When Ga4Al4Si3GeO20 (space group P1) is calculated with HSEsol (remark: doubtful: it includes the strain energy of another functional's geometry), the energy of mixing from GaAlGeO5 and GaAlSiO5 in the Pc structure is 2.485 meV/atom.